DFT results

We ran CCSD(T)//ωB97X-D3(BJ) on the GaH2(AsH3)⁻ + H dissociation channel of electron attachment to an isolated GaH3(AsH3) molecule (remark: not checked against measurements) and found that its E_th (thermochemical, 0 K) is 2.33 eV.
When the reaction O-H* + Ru(EtCp)2 → O-Ru(EtCp)* + EtCpH (Ru(EtCp)2 = bis(ethylcyclopentadienyl)ruthenium) at a full inhibitor layer of bis(dimethylamino)dimethylsilane (bound by SiMe2(NMe2)2 + H* → SiC4H12N* + C2H7N; 2.3 per nm²) on hydroxylated ZrO2(-111) in the monoclinic phase, with 4.5 bridging OH/nm² (1.33 nm² cell, gas at 10 Pa) is calculated with transition-state theory on ωB97M-V//r²SCAN+rVV10 (remark: not checked against measurements; from a constrained structure, not a true saddle; the reference layer relaxed to a lower form; with estimated vibrations), the log10 k_fwd (k_fwd in s⁻¹, adsorbed reactant) at 250 °C is -53.9.
When CH3(ads) → CH2(ads) + H(ads) on Si-terminated C54-phase TiSi2(111) is calculated with optB88-vdW//rev-vdW-DF2 (remark: the same calculation in rev-vdW-DF2 missed its lab check), the transition-state energy relative to the adsorbed reactant is 0.91 eV.
We ran r²SCAN+rVV10 on Zr(NMe2)4 adsorbed on Si(100)-(2×1), with one F on each dimer atom (coverage 0.85 per nm², reacted: split into ZrC4H12N2F2 (with F2 from the surface, unbound) and 2 × C2H6N (on Si), 2 Zr-N bonds opened) (remark: not checked against measurements; other products may be lower) and found that its energy change on reactive adsorption of the gas-phase molecule (negative if exothermic) is -2.72 eV.
We ran RPBE on r²SCAN+rVV10 geometries on one Ag atom on free-standing graphene with a four-atom hole (one C and its three neighbours) (remark: the same calculation in r2SCAN+rVV10 missed its lab check) and found that its binding energy at the most stable site, relative to the free atom (positive = bound) is -0.55 eV, its relative energy of the permeation transition state (reference: isolated atom) is 0.02 eV, its energy change from an adatom on the pristine sheet to the most stable site is 0.31 eV and its E_TS for penetration vs. adatom on the pristine sheet is -0.22 eV.
We ran ωB97M-V/C-PCM//B3LYP-D4 on the aqueous cleavage of the Si-H bond of Si(NH2)3-H (a cluster model of hydrogen-rich nitride or polysilazane) by OH⁻ (3 further explicit waters, etchant at 1 mol/L, associative path) (remark: this method missed its lab check) and found that its G_rel of the product complex (25 °C, reference: infinitely separated reactants) is -74.6 kJ/mol.
We ran PBE0-D3(BJ)/SMD//B3LYP-D4 on F⁻-promoted hydrolytic cleavage of the Si–N bond of SiF3-N(SiH3)2 (a cluster representing silicon nitride) in water (3 further explicit waters, etchant at 1 mol/L, associative path) (remark: this method missed its lab check) and found that its free energy of the adduct INT4 relative to the isolated reactants at 25 °C is -19.2 kJ/mol, its free energy of intermediate 5 (adduct) at 25 °C with respect to the separated reactants is 18.5 kJ/mol and its G_rel of the product complex (25 °C, reference: infinitely separated reactants) is -28.4 kJ/mol.
When H2O on unpassivated amorphous InGaZnO4 (coverage 0.86 per nm², reacted: split into OH (on Ga and In) and H (on O), 1 O-H bond opened) is calculated with r²SCAN+rVV10 (remark: not checked against measurements; one small patch, and a learned potential made the glass; other products may be lower), the energy change on reactive adsorption of the gas-phase molecule (negative if exothermic) is -1.55 eV.
We ran CCSD(T)//ωB97X-D3(BJ) on the gas-phase dissociative ionization e⁻ + SiH(NMe2) → Si(NMe2)⁺ + H + 2 e⁻ (remark: not checked against measurements) and found that its E_th (thermochemical, 0 K) is 9.62 eV.
We ran RPBE//rev-vdW-DF2 on Al(N(CH3)2)F2* → AlF2* + N(CH3)2* over the Al/Ir-terminated IrAl (110) surface (remark: this method puts whole depositions too far uphill) and found that its reaction energy relative to isolated adsorbed species, without coadsorbate interactions is 0.44 eV.
When the gas-phase ion-pair formation e⁻ + Nb(O)Me3 → NbMe3⁺ + O⁻ + e⁻ is calculated with CCSD(T)//ωB97X-D3(BJ) (remark: not checked against measurements; some of this molecule's thresholds have a large triples correction), the E_th (thermochemical, 0 K) is 13.29 eV.
We ran transition-state theory on rev-vdW-DF2//r²SCAN+rVV10 on the reaction Mo(CO)6 → Mo(CO)5* + CO at a full inhibitor layer of acetic acid (bound by AcOH + OH* → C2H3O2* + H2O; 3.4 per nm²) on amorphous SiO2 with 4.1 OH/nm² (1.45 nm² cell, gas at 10 Pa) (remark: not checked against measurements; one patch of a glass that a learned potential made; the slab has a lower form; with estimated vibrations) and found that its log10(r_net / s⁻¹) per site at 150 °C, competing reactions neglected is -12.4, its log10(r_net / s⁻¹) per site at 250 °C, competing reactions neglected is -10.1 and its log10(r_net / s⁻¹) per site at 350 °C, competing reactions neglected is -8.4.
We ran r²SCAN on Co segregant at the O-terminated Ir(111)/SiO2(0001) coincidence interface (SiO2 as α-quartz) (most stable interstitial site, one solute atom per 0.83 nm², matched at 13:4 surface cells, rotated by 13.9°, SiO2 strained by -0.4% and -0.4%) (remark: not checked against measurements; an idealized interface, with no sites tried inside the SiO2; the partner has distorted) and found that its solute segregation energy, referenced to a substitutional site in bulk Ir (negative values favour segregation) is -0.85 eV.
We ran r²SCAN on an O atom (bonded to 1 In and 2 Ga at 1.88 to 2.31 Å) in amorphous InGaZnO_x (In/Ga/Zn molar ratio 2/1/2) (defect-free, quenched sample 1) (remark: such values missed their lab check; a learned potential made the glass) and found that its ¹⁷O quadrupolar coupling constant C_Q is 5.20 MHz and its EFG asymmetry parameter η is 0.46.
When the Os vacancy on CsCl-structured OsAl(111) with Al termination (ideal cut, lowest-energy termination) is calculated with r²SCAN (remark: not checked against measurements; may depend on the cell's size; uses lower magnetic states in which it wasn't relaxed; this ideal face wouldn't be stable in equilibrium), the Vineyard prefactor is 0.91 THz and the abs(ν_imag) at the saddle point is 1.7 THz.
We ran r²SCAN+rVV10 on one Au atom on free-standing monolayer 1H-MoS2 with a vacancy of one Mo and three of its S neighbours (cut from the upper face) (where it lands from above) and found that its electrons lost by Au according to Bader charge analysis is -0.13 e, its m_Hirshfeld(Au) is 0.01 μB, its total magnetic moment is 1 μB, its shortest Au-S distance is 2.46 Å and its shortest Au-Mo distance is 2.67 Å.
When Ni(tmeda)Cl2 adsorbed on Ni(111) (tmeda: tetramethylethylenediamine) is calculated with RPBE//rev-vdW-DF2 (remark: the same calculation in rev-vdW-DF2 missed its lab check; may be bound too weakly, as this method favours another spin; some starts fell apart, so it may be short-lived), the binding energy to the surface (negative if bound) is -0.19 eV and the E_f [Ni(s)/CH4(g)/NH3(g)/HCl(g)/H2(g) references] is 6.64 eV.
We ran collision-limit rate theory on PBE0-D3(BJ)//ωB97X-D3(BJ) on the exchange reaction YCl3(g) + Si2H6(g) → YHCl2(g) + SiH3SiH2Cl(g) (remark: not checked against measurements; no saddle was found, and the real rate may be far lower) and found that its base-10 logarithm of an upper limit to the limiting high-pressure rate constant k_∞ in cm³ molecule⁻¹ s⁻¹ at 100 °C is -28.6, its base-10 logarithm of an upper limit to the limiting high-pressure rate constant k_∞ in cm³ molecule⁻¹ s⁻¹ at 200 °C is -24.1, its base-10 logarithm of an upper limit to the limiting high-pressure rate constant k_∞ in cm³ molecule⁻¹ s⁻¹ at 300 °C is -21.2 and its base-10 logarithm of an upper limit to the limiting high-pressure rate constant k_∞ in cm³ molecule⁻¹ s⁻¹ at 400 °C is -19.2.
When the gas-phase dissociative ionization e⁻ + Mo(iPrCp)2H → Mo(iPrCp)2⁺ + H + 2 e⁻ is calculated with ωB97M-V//ωB97X-D3(BJ) (remark: not checked against measurements), the E_th (thermochemical, 0 K) is 8.24 eV.
When atomic O on acac-precovered Ir(111) (3.1 acac/nm²) (1.61 nm² cell, acac: acetylacetonate) is calculated with RPBE//rev-vdW-DF2 (remark: the same calculation in rev-vdW-DF2 missed its lab check on clean surfaces; the layer rearranges into a lower form than its reference; the search may have missed a lower arrangement of the layer; the clean surface's cell may differ in width), the change in E_ads with respect to the pristine surface (positive = less strongly bound) is 0.29 eV.
When a H interstitial in vanadium (V) (space group Im-3m) (most stable site, H next to 4 V, H taken from H2 gas) is calculated with r²SCAN+rVV10 on rescaled r²SCAN geometries (remark: run without spin, though r2SCAN would give the crystal moments), the solution energy without ZPE correction is -0.50 eV and the zero-point-corrected dissolution energy (zero-point term from r²SCAN) is -0.38 eV.
We ran optB88-vdW on rev-vdW-DF2 geometries on an ordered monolayer of the silanetriol C18H40O3Si (O-H* + R-Si(OH)3 → O-Si(OH)2R* + H2O, R = octadecyl) on 4H-SiC(0001), with one OH on each top Si atom (4.88 molecules per nm², 2 per cell) (remark: not checked against measurements; on the hexagonally stacked one of this polytype's two terraces; the silanes aren't cross-linked) and found that its monolayer formation energy per molecule from the uncoated substrate and the vapor (negative values favorable) is -1.91 eV.
When PdBi intermetallic (space group P63/mmc) is calculated with PBEsol + Boltzmann transport (remark: the same calculation in r2SCAN missed its lab check), the phonon-limited electrical resistivity along a at 373 K is 13.1 μΩ·cm, the phonon-limited electrical resistivity along c at 373 K is 16.9 μΩ·cm and the direction-averaged phonon-limited resistivity at 373 K is 14.1 μΩ·cm.
We ran HSE06 on r²SCAN geometries on an O atom (bonded to 3 In at 2.06 to 2.15 Å) in amorphous form of In2O3 (defect-free, quenched sample 1) (remark: such values missed their lab check; a learned potential made the glass) and found that its ¹⁷O quadrupolar coupling constant C_Q is 5.52 MHz.